formula, space group, case, theory, remark, calculated band gap [eV]
Ge2STe3, Cm, +0.8% (001) biaxial strain, PBEsol+D3, doubtful: the gap is so narrow that the bands may be crossed or inverted, 0.0
CdPbO3, R-3, -, WC, -, 0.0
Cs2Ag2HfSeS3, P1, -, HSE06, -, 2.9
MgSc3O, Pm-3m, strained +4.5% in shear between [110] and [001], HSE06, -, 0.0